First-principles data

HCOO adsorbed on Ir(111) precovered with 1.9 acac per nm², 1.61 nm² cell, acac: acetylacetonate by rev-vdW-DF2 (remark: this method missed its lab check on clean surfaces) => formation energy w.r.t. H₂O(g) + CH₄(g) + H₂(g) 1.02 eV
the gas-phase dissociative electron attachment e⁻ + Sn(allyl)Cl3 → Sn(allyl)Cl2⁻ + Cl by CCSD(T)//ωB97X-D3(BJ) (remark: not checked against measurements) => Eth (thermochemical, 0 K) 0.40 eV
bare diamond(100), with symmetric dimers (2×1), surface C atom (bonded to 3 C, and to O of the adsorbate; 0.1 Å above the adsorbate-free surface's top heavy atom) beside reacted acetylacetone (enol) (split into C5H7O2 (on C) and H (on C)), coverage 0.99 per nm² by r2SCAN+rVV10 (remark: other products may be lower) => shortest C-C bond distance 1.54 Å, max. C-C bond distance 1.62 Å, distance from surface C to the bonded O atom of the adsorbate 1.41 Å
GeSe₂ (amorphous), reaction Ge-Se + NH3 → Ge-NH2 + H-Se of one molecule with one Ge-Se bond, at one 2.4 Å bond picked for a low transition state, with the attacked Ge bonded to 4 Se, and the leaving Se to 2 Ge at an angle of 79° to the bond, with the molecule beside it, before it reacts by r2SCAN+rVV10 (remark: a learned potential made the glass) => Bader charge on the attacked Ge atom 1.13 e, net Bader charge on the departing Se -0.53 e, Bader charge of the molecule-derived N -1.26 e, partial charge (Bader) on the transferred H 0.45 e
Mo (Im-3m), Mg-N pair (Mg on Mo's site and interstitial N), 108-site supercell, 1.91 Å apart, sharing 4 host neighbours, N beside 5 Mo by r2SCAN => minimum N-Mo distance 1.93 Å
Ge(100)(2×1) with two H atoms per dimer (one on each Ge), etch step (*Ge)2Ge(OH)2 + H2O(g) + NH3(g) → (*Ge)Ge(OH)3 + *GeH + NH3(g) (H2O breaking the Ge-Ge back bond, with NH3 as the proton's relay; once the site has reacted with 1 H2O), 1.28 nm² cell by r2SCAN+rVV10 (remark: the saddle covers only a later part of the step) => change in zero-point energy from the adsorbed reactant to the transition state -0.16 eV, ZPE correction to the transition-state energy relative to the separated reactants 0.03 eV
silanol-terminated SiO₂ (α-cristobalite, (101) face) with 4.9 single ≡Si–OH sites per nm², C atom (bonded to 3 H and C; one of 10 alike) of intact adsorbed Sr(C5Me5)2, coverage 0.61 per nm² by r2SCAN ΔSCF on r2SCAN+rVV10 geometries (remark: not checked against measurements; at best metastable, as a reacted form is lower) => core-level C 1s binding-energy shift (relative to C bonded to 3 H and C in gaseous Sr(C5Me5)2) -1.02 eV, initial-state part of the C 1s shift (relative to C bonded to 3 H and C in gaseous Sr(C5Me5)2) -0.20 eV, final-state (screening) part of the C 1s shift (relative to C bonded to 3 H and C in gaseous Sr(C5Me5)2) -0.82 eV
Zn₇MgSe₈ (F4̄3m, #216), Ru at the Mg position (Ru_Mg), an ordered alloy by DD-RSH-CAM => minimum Ru–Se interatomic distance in charge state -1 2.52 Å, off-centre displacement of the Ru atom at charge -1 0.01 Å
S diffusion along the Ru(0001)/N-terminated TiN(111) coincidence interface, matched at 16:13 surface cells, rotated by 13.9°, TiN strained by 0.3% and 0.3% by r2SCAN (remark: this method missed its lab check; an idealized interface) => segregation energy, E_seg, with respect to the most stable bulk site in Ru (negative for attraction) -1.88 eV
gas-phase ion-pair formation e⁻ + NbCl4(NHtBu) → NbCl4⁻ + NHtBu⁺ (rearranged) + e⁻ by ωB97M-V//ωB97X-D3(BJ) (remark: not checked against measurements) => Eth (thermochemical, 0 K) 4.77 eV
AlIn₃As₄ (P4̄3m, #215), F at the As position (F_As), an ordered alloy, with the pure elements as reservoirs by HSE06 (remark: not checked against measurements) => preferred defect charge q with the electron chemical potential at mid-gap 0.00 e
clean anatase TiO₂(001), etch step CF4(g) → CF3 (on 1 O and 1 Ti) + F (on 1 Ti), with the surface's Ti-O parted (CF4 breaking its C-F bond), 1.28 nm² cell by r2SCAN+rVV10 (remark: not checked against measurements; the surface is metastable, as it has a lower form) => E_ads of the reactant prior to reaction (more negative = stronger binding) -0.29 eV, ΔE from the separated reactants to the product -2.69 eV
β-silicon nitride (P6₃/m, #176), pair made of Ti at the Si position and a vacant N site (Ti_Si–Va_N), on the N site with 3 Si neighbours at a mean 1.73 Å, net spin 0 μB at charge +1 and 1 μB at charge 0 by r2SCAN + one-dimensional multiphonon theory with HSE06 coupling (remark: depends on where the coupling is taken; such values missed their lab check badly, and real capture can be far faster) => direct multiphonon hole capture cross-section at 300 K, charge state 0 1.4e-16 cm²
indium gallium oxide (amorphous, 1 In per 5 Ga), O atom (bonded to 1 In and 2 Ga; to 2 In and 2 Ga without the defect; 3.22 Å from the defect) at an O vacancy (charge +2; the missing O was bonded to 3 Ga; nearest metals Ga at 2.1 Å, Ga at 2.5 Å, Ga at 2.8 Å, Ga at 3.1 Å and Ga at 3.2 Å) by LAK on r2SCAN geometries (remark: such values missed their lab check; a learned potential made the glass) => C_Q(¹⁷O) 4.29 MHz
Ti–N bond scission in Ti(OH)₃-NH₂ (oxidized Ti nitride surface cluster) by aqueous HF in the presence of H₃O⁺, 3 further explicit waters, etchant at 1 mol/L, its parts already together, an alternative to the lowest path found, a path on which the metal first binds the new group by ωB97M-V/SMD//B3LYP-D4 (remark: this method missed its lab check; the metal has fewer neighbors than in many solids, so may react far more easily than its film; the metal may hold too few waters; ωB97M-V's barriers on metals are below measured ones) => overall free-energy barrier ΔG‡ (25 °C, largest climb from the reactants or any earlier minimum) 43.3 kJ/mol
ordinary Si-Si bond with 2 additional chlorine atoms close to the interface between SiO₂ and silicon(001), model 2, 1.9 Å into the Si from interface 1 by HSE06 (remark: one site in one model; the defect moves or rebonds away from this site; its rebonding leaves an atom further out short of a bond; this method missed its lab check) => isotropic HFCC (29Si) of the atom with the largest spin population, charge state +1 -148.7 MHz